[PBEsol] YInV₂O₈ [I-4m2]: volume = 13 Å³ per atom